hybrid DFT (HSE06) gives La2O6Se [C2/c] a net magnetic moment of 0.00 μB per atom.

DFT (r2SCAN) gives ThMg4N4 [I4/m] a volume of 13.0 Å³ per atom.